Computed values

Calculations on NbO₄Y (space group No. 141) with DFT-PBEsol yield an elastic Debye temperature of 413.4 K. With PET-OMat-S (machine-learned potential), we obtain for ordered Mg₀.₂₅Hg₀.₇₅S₀.₅Te₀.₂₅Se₀.₂₅ (space group No. 6) a lowest optical phonon at the zone centre (negative if imaginary) of 16.41 cm⁻¹. Calculations on HfZrNbSb (space group I4/mmm) with SevenNet-l3i5 (machine-learned potential) yield a bulk modulus of 114 GPa. With r²SCAN+D3(BJ), we obtain for C12H4I4O2S4 (space group P-1) a formation energy of 0.0 eV per atom. With SCAN, we obtain for MoRhCoCu (space group F-43m) (remark: not the ground state) a density of states within about 0.2 eV of the Fermi level of 0.659 states/eV per atom, a mean Fermi velocity of 2.513 10⁵ m/s, a spin polarisation near the Fermi level of 67.89 % and a largest spin moment on one atom of 1.474 μB. With hybrid DFT (HSE06), we obtain for ThSeF2 (space group Pmmn) (on the lattice of ThSF2) (remark: doubtful) an electron effective mass of 1.85 electron masses. With DFT (r2SCAN), we obtain for N₆OSb₄ (space group No. 58) a bulk modulus of 65 GPa. With GLLB-SC, we obtain for As₂Ba₂Mg (space group No. 72) a calculated smallest direct gap of 1.820 eV. Calculations on TiWN (space group P4/nmm) with PBEsol+DMFT yield a largest lasting moment of a d shell in the paramagnet of 0.079 μB, a largest instantaneous moment of a d shell of 1.440 μB and a mass enhancement of the quasiparticles of 1.062. With DFT (r2SCAN), we obtain for Ag₃I₆Rb (space group No. 65) a formation energy of -0.6 eV per atom. With SCAN, we obtain for RuW (space group No. 129) a calculated band gap of 0.0 eV. In experiments on RuW (phase not stated), the band gap is 0 eV (a metal, no gap). Calculations on Al₂Ga₂N₃P (space group No. 8) (+2% axial strain in the [001] direction) with optB88-vdW yield a calculated band gap of 0.0 eV. With DFT (r2SCAN), we obtain for As₃Ga₇P₃Sb (space group No. 44) a hole mass (harmonic mean over directions) of 0.179 m_e. With DFT (LDA), we obtain for CNTi₂ (space group No. 164) a volume of 9 Å³ per atom. With OFR2, we obtain for GdMg₂Pt₉ (space group No. 166) a density of states within about 0.4 eV of the Fermi level of 0.640 states/eV per atom, a spin polarisation near the Fermi level of -1.13 % and a largest spin moment on one atom of 6.641 μB. With DFT-PBEsol, we obtain for Ag4CuBr5 (space group R3m) an electron effective mass of 0.14 electron masses. Calculations on AlC₂Zr₅ (space group No. 187) with DFT (r2SCAN) yield a formation energy of -0.7 eV per atom. Calculations on F₂Ge (space group No. 129) with HISS yield a calculated smallest direct gap of 5.545 eV. Calculations on HfKO₆TiY (space group No. 216) (at 8 GPa) with QSGW yield a calculated band gap of 5.0 eV. With DFT (r2SCAN), we obtain for MgNiPt₂ (space group No. 123) (FM) a bulk modulus of 182 GPa. With r²SCAN+rVV10, we obtain for CO₃Pb (space group No. 59) (at 8 GPa) a longest distance from C to its first shell of neighbours of 1.299 Å and a change in volume of -8.629 %. With DFT-PBEsol, we obtain for MgYAu2 (space group P4/mmm) a lowest optical phonon at the zone centre (negative if imaginary) of 63.17 cm⁻¹. With DFT (r2SCAN), we obtain for AgAlHfPd (space group No. 131) a volume of 17 Å³ per atom. With hybrid DFT (HSE06), we obtain for AgGa₂Pt₂Sc (space group No. 164) a density of states within about 0.2 eV of the Fermi level of 0.281 states/eV per atom.